Computed values

r²SCAN run on T′-La2PdO4 (I4/mmm, no. 139) finished: density = 7.16 g/cm³, energy above competing phases = 41 meV/atom, cohesive energy = 6.14 eV/atom [measured: density = 7.177 g/cm³ (powder, X-ray)]
r²SCAN run on CoReO4 (Cmmm, no. 65) finished: density = 8.25 g/cm³, energy above competing phases = 66 meV/atom, cohesive energy = 5.46 eV/atom, states at Fermi level = 0.04 per eV per atom
r²SCAN run on Ba4Bi2Cu2O9 (Pmmm, no. 47) finished: density = 6.95 g/cm³, energy above competing phases = 194 meV/atom, cohesive energy = 4.50 eV/atom, states at Fermi level = 0.20 per eV per atom
r²SCAN run on K2LiYF6 (Fm-3m, no. 225) finished: density = 3.25 g/cm³, cohesive energy = 4.86 eV/atom
r²SCAN run on LuW5B4 (Pmmm, no. 47) finished: density = 15.68 g/cm³, energy above competing phases = 17 meV/atom, cohesive energy = 7.27 eV/atom, states at Fermi level = 0.26 per eV per atom
r²SCAN run on MnFeO2(OH)2 (Pmn21, no. 31) finished: density = 4.22 g/cm³, energy above competing phases = 18 meV/atom, cohesive energy = 4.55 eV/atom
r²SCAN run on Ni2NbAl (Fm-3m) finished: density = 7.49 g/cm³, cohesive energy = 5.28 eV/atom, states at Fermi level = 0.54 per eV per atom
r²SCAN run on K2CuSb (Cmcm, no. 63) finished: density = 3.37 g/cm³, energy above competing phases = 15 meV/atom, cohesive energy = 2.45 eV/atom
r²SCAN run on Ni6GeS2 (I4mm) finished: density = 7.36 g/cm³, energy above competing phases = 42 meV/atom, cohesive energy = 4.50 eV/atom, states at Fermi level = 0.52 per eV per atom
r²SCAN run on lithium aluminum oxide (LiAlO2) (C2/m, no. 12) finished: density = 3.52 g/cm³, energy above competing phases = 27 meV/atom, cohesive energy = 5.65 eV/atom [measured: LiAlO2 (γ, P41212): density = 2.55 g/cm³]
r²SCAN+rVV10 run on Cs2CdTcCl6 (Fm-3m) finished: density = 4.00 g/cm³, energy above competing phases = 134 meV/atom, cohesive energy = 3.35 eV/atom
GGA-PBE run on Ba2OsO5 (Cmcm, no. 63), nonmagnetic calculation finished: density = 6.55 g/cm³, cohesive energy = 5.48 eV/atom, states at Fermi level = 0.81 per eV per atom
r²SCAN run on Ba2B6O11 (Pnn2, no. 34) finished: density = 3.85 g/cm³, energy above competing phases = 98 meV/atom, cohesive energy = 6.56 eV/atom
GGA-PBE run on MnIr3 (Pm-3m, no. 221) finished: density = 18.83 g/cm³, energy above competing phases = -1 meV/atom, cohesive energy = 6.64 eV/atom, states at Fermi level = 0.88 per eV per atom
r²SCAN run on silver niobate (AgNbO3) (I4/mcm, no. 140) finished: density = 6.79 g/cm³, energy above competing phases = 29 meV/atom, cohesive energy = 5.63 eV/atom [measured: AgNbO3 (phase not stated): density = 6.8 g/cm³ (theoretical (X-ray) density)]
r²SCAN+U+rVV10 run on Rb2FeAuCl6 (C2/m, no. 12) finished: density = 4.04 g/cm³